{"formula": "the reaction CCCC* → 2 C2* on Mo(321)", "xc": "rev-vdW-DF2", "remark": "this method missed its lab check", "transition-state energy relative to the adsorbed reactant [eV]": 0.23}
{"formula": "the reaction Ta(N(CH3)2)(NH)* → Ta(N(CH3)2)N* + H* on N-terminated ε-TaN(10-11)", "xc": "r2SCAN+rVV10//rev-vdW-DF2", "remark": "the same calculation in rev-vdW-DF2 missed its lab check", "transition-state energy relative to the adsorbed reactant [eV]": 0.75}